interstitial oxygen near the interface between amorphous Al2O3 and the underlying amorphous InGaZnO4, interface 2, 0.5 Å into a-InGaZnO4, charge +2: bonded to 1 O + 1 Zn, charge -2: bonded to 1 Al + 2 In + 1 Zn
functional: TASK
remark: one site in one model; not converged with the cell's size; its depth differs with its charge; the same calculation in HSE06 missed its lab check
effective electron correlation energy, U_eff, of the defect in charge state 0: -0.08 eV

F2/wz-ZnO(10-10), hydroxylated (terminal OH: 3.0 nm⁻², bridging OH: 3.0 nm⁻², H2O: 3.0 nm⁻²), molecular adsorbate, areal density 0.75 nm⁻²
functional: r2SCAN+rVV10 in VASP
remark: not checked against measurements; at best metastable, as a reacted form is lower in r2SCAN+rVV10
E_ads (negative for stable adsorption): -0.26 eV

zinc-blende CdTe in F-43m, Ti on Cd's site, in its lowest form at each charge
functional: DD-r2SCAN
remark: not checked against measurements
principal value of the isotropic elastic dipole tensor, P, for q = 0 (positive = expansive): -0.2 eV

near-interfacial O_i defect in the SiO2-on-4H-SiC(11-20) structure, distance to interface 1 = 0.8 Å, in a-SiO2, CN(Si) = 2 at q = 0, CN(Si) = 2 at q = -2
functional: HISS
remark: one site in one model; shallow levels aren't counted; includes a wider rearrangement of the stack; the defect moves or rebonds away from this site; its depth differs with its charge
equilibrium charge state for EF = E_VBM of 4H-SiC: 0.00 e
stable charge state at the CBM of 4H-SiC: -2 e

alpha-quartz silica in P3221, no. 154, vacant Si site adjacent to substitutional P on the Si site, spin magnetic moments of 1 and 0 μB in charge states -2 and -3, respectively, metastable in charge state -3
functional: DD-r2SCAN
remark: one charge is never the lowest (negative U); an unsure charge correction; such values missed their lab check
vertical transition energy for radiative electron capture, initial charge state -2: 1.62 eV
vertical defect-to-conduction-band transition energy, initial charge -3: 5.12 eV
vertical emission energy for radiative capture of a hole by the defect in charge state -3: 5.46 eV
Franck-Condon photoionization energy for hole release from charge -2: 8.96 eV

F-covered AlN(0001) (3 F per 4 topmost Al), surface F atom (bonded to H and Al; donating an H bond to Br; level with the adsorbate-free surface's top heavy atom) beside reacted HBr (split into Br (on Al) and H (on F)), θ = 1.00 nm⁻²
functional: r2SCAN+rVV10
remark: the slab has an unscreened polarization field; other products may be lower
bond distance R(F–H): 1.05 Å
bond distance R(F–Al): 1.82 Å
H···A contact length of the donated hydrogen bond (A = Br): 1.84 Å

second intermediate in the aqueous cleavage of the Si-O bond of Si(OH)3-OB(OH)3⁻ (a cluster model of borosilicate glass) by H2F3⁻, 3 further explicit waters, etchant at 1 mol/L, associative path; at this point: adduct
functional: ωB97M-V/SMD//B3LYP-D4
remark: continuum solvation is poor at so high a charge
WBI of the Si–O bond to the leaving group: 0.35
charge of the central Si in Knizia's intrinsic atomic orbital scheme: 1.91 e
intrinsic atomic orbital (IAO) charge of the departing oxygen: -0.73 e
Si-F Wiberg bond order (new bond): 0.51

a shorted capacitor of wurtzite Zn0.67Mg0.33O (0001) between Zr(0001) electrodes, 8 cation planes thick, ordered alloy with zigzag chains of the rarer cation, hcp Zr strained to fit the film, single domain
functional: r2SCAN+rVV10
remark: not checked against measurements; an interface reacted
through-thickness strain in the middle of the film relative to bulk strained to the same in-plane lattice: 0.4 %

2×1-reconstructed 3C-SiC(001) surface, otherwise fully H-terminated, reaction GeH4(g) → GeH3* + H* (dissociative adsorption) at the two atoms of one dimer (bare Si and bare Si), in-plane supercell area 1.52 nm²
functional: r2SCAN+rVV10
Ge-Si bond length of the newly formed bond in the product: 2.40 Å
H-Si bond length of the newly formed bond in the product: 1.49 Å

diffusion of the pair of substitutional Ta and a vacancy on Al sites along the Σ5 (210)[001] symmetric tilt grain boundary in L12 Al3Sc
functional: DFT (PBEsol)
remark: not checked against measurements
energy change on moving the defect from bulk Al3Sc to the boundary (negative if energetically favourable): -1.24 eV

Ag(111) (clean surface), ordered monolayer of the carboxylic acid C7HF5O2 (R-COOH → RCOO* + ½ H2, R = pentafluorophenyl), 2.78 molecules per square nanometre, with 1 in the computational cell
functional: r2SCAN+rVV10 on rev-vdW-DF2 geometries
remark: not checked against measurements
energy of reaction per attached molecule starting from the unfunctionalised substrate and the gas (negative if downhill): -0.91 eV
substrate work function before coating: 4.53 eV

distorted cubic TaN(100) without adsorbates, reacted W(NtBu)2(NMe2)2 (split into C10H24N3W (on N and Ta) and C2H6N (on Ta)), θ = 0.65 nm⁻²
functional: r2SCAN on r2SCAN+rVV10 geometries
remark: the thin slab distorts; the surface is metastable, as it has a lower form; other products may be lower
work function with the adsorbate present: 2.67 eV